Simulation summary

formula; space group; system; method; peak dimensionless figure of merit for electron carriers at room temperature with the calculated phonon thermal conductivity κph
cesium copper niobium telluride (CsCu2NbTe4); No. 5; temperature: 300, bands: hse06, carriers: electrons, doping: 19; derived from AMSET without the carriers' screening of phonons (r²SCAN's bands fitted to HSE06's, with spin-orbit coupling), and from the phonons' Boltzmann equation (r²SCAN+rVV10); 0.20
HgCu2SiTeS3; No. 8; -; derived from AMSET without the carriers' screening of phonons (r²SCAN's bands fitted to HSE06's, with spin-orbit coupling), and from the phonons' Boltzmann equation (r²SCAN); 0.12